crystal & space group & functional & result & measured \\
\hline
VCrB$_{2}$ & Pm & r2SCAN & density 6.019 g cm⁻³; mean nearest-neighbour (NN) spacing 1.981 angstrom & - \\
Co$_{2}$AlInO$_{8}$ & P$\bar{1}$ & r2SCAN & density 5.513 g cm⁻³; mean nearest-neighbour (NN) spacing 1.863 angstrom; unit-cell edge length a 4.555 angstrom; cell parameter along the b axis 5.177 angstrom; c-axis lattice parameter 5.285 angstrom; average Co-site bond length (6 nearest neighbors) 1.854 angstrom & - \\
Ni$_{4}$IrPdGe$_{2}$ & P$\bar{4}$m2 & PBEsol & density 11.58 g cm⁻³; mean nearest-neighbour (NN) spacing 2.546 angstrom; unit-cell edge length a 3.735 angstrom; c-axis lattice parameter 6.974 angstrom; average Ni-site bond length (12 nearest neighbors) 2.584 angstrom & - \\
half-Heusler TiNiPb & F-43m & r2SCAN & density 9.626 g cm⁻³; mean nearest-neighbour (NN) spacing 2.600 angstrom; unit-cell edge length a 6.005 angstrom; average Ni-site bond length (8 nearest neighbors) 2.600 angstrom & - \\
Au$_{2}$GaPb$_{2}$ & Cmc2$_{1}$ & PBEsol & density 11.72 g cm⁻³; mean nearest-neighbour (NN) spacing 2.712 angstrom; unit-cell edge length a 4.335 angstrom; cell parameter along the b axis 13.68 angstrom; c-axis lattice parameter 8.394 angstrom; mean first-shell distance ⟨R⟩ for the Pb site 3.036 angstrom & - \\
Ga$_{3}$Se$_{2}$S & Immm & r2SCAN & density 5.621 g cm⁻³; mean nearest-neighbour (NN) spacing 2.658 angstrom; unit-cell edge length a 3.825 angstrom; cell parameter along the b axis 5.365 angstrom; c-axis lattice parameter 11.49 angstrom; average Ga-site bond length (6 nearest neighbors) 2.699 angstrom & - \\
Ni$_{2}$Nb$_{2}$Si$_{3}$Ge & P4mm & r2SCAN & density 7.042 g cm⁻³; mean nearest-neighbour (NN) spacing 2.551 angstrom; unit-cell edge length a 2.892 angstrom; c-axis lattice parameter 12.97 angstrom; average Nb-site bond length (14 nearest neighbors) 2.909 angstrom & - \\
In$_{2}$Ga$_{2}$P$_{3}$Sb & Cm & r2SCAN & density 4.832 g cm⁻³; mean nearest-neighbour (NN) spacing 2.479 angstrom; unit-cell edge length a 13.81 angstrom; cell parameter along the b axis 4.121 angstrom; c-axis lattice parameter 7.156 angstrom; angle β between the conventional lattice vectors a and c 99.93 degrees & - \\
P & Pa$\bar{3}$ & r2SCAN+D3(BJ) & density 1.470 g cm⁻³; mean nearest-neighbour (NN) spacing 1.891 angstrom; unit-cell edge length a 6.542 angstrom; mean first-shell distance ⟨R⟩ for the P site 1.891 angstrom & P (white (cubic), I-43m): density = 1.83 g/cm³ \\
InGa$_{2}$Al$_{3}$P$_{6}$ & R3 & r2SCAN & density 3.404 g cm⁻³; mean nearest-neighbour (NN) spacing 2.377 angstrom; unit-cell edge length a 6.763 angstrom; c-axis lattice parameter 19.25 angstrom; average P-site bond length (4 nearest neighbors) 2.398 angstrom & - \\
IrRuNiSi3 & Pm & PBEsol & density 9.585 g cm⁻³; mean nearest-neighbour (NN) spacing 2.370 angstrom; unit-cell edge length a 5.019 angstrom; cell parameter along the b axis 2.904 angstrom; c-axis lattice parameter 10.37 angstrom; angle β between the conventional lattice vectors a and c 90.08 degrees & - \\
In$_{2}$CuMnS$_{4}$ & Pmm2 & PBEsol & density 4.511 g cm⁻³; mean nearest-neighbour (NN) spacing 2.365 angstrom & - \\